Calculated properties

La₂Ir₃Al₅ (Ibam) | r²SCAN | average Bader volume of La: 21.0 Å3 | average Bader volume of Ir: 34.0 Å3 | average Bader volume of Al: 9.4 Å3
Ag₅Te₆ (C2/m) | r2SCAN+rVV10 | average Bader volume of Ag: 19.1 Å3 | average Bader volume of Te: 31.5 Å3
Cs₂Pu₂F₇ (Cmmm) | r2SCAN+U | average Bader volume of Cs: 36.3 Å3 | average Bader volume of Pu: 21.4 Å3 | average Bader volume of F: 16.8 Å3
Y₃Ga₂ (P4/mbm) | r²SCAN | average Bader volume of Y: 20.7 Å3 | average Bader volume of Ga: 32.4 Å3